LaAgS$_{2}$O$_{8}$ (space group P-3m1) was studied in SevenNet-0 (machine-learned potential), where its volume equals 15.5 Å³ per atom.